Simulation summary

We ran LAK on r²SCAN geometries on the O atom (of those within 4 Å) whose 1s level changes most at an O vacancy holding two H (charge 0) in amorphous InGaZnO4 (remark: such values missed their lab check; a learned potential made the glass; some sites aren't minima in HSE06; some sites include a lasting rearrangement of the glass) and found that its mean absolute ¹⁷O NQCC (C_Q) of 15 oxygen sites is 3.73 MHz, its smallest absolute ¹⁷O NQCC (C_Q) of 15 oxygen sites is 1.50 MHz, its largest absolute ¹⁷O NQCC (C_Q) of 15 oxygen sites is 4.93 MHz and its standard deviation (1σ) of the magnitude of the ¹⁷O quadrupolar coupling constant C_Q over 15 sites is 1.04 MHz.